First-principles data

## Al3NPAs (space group P3m1), (11-20) surface, 7.3 Å film
PBE results
E_vac − E_VBM: 5.2 eV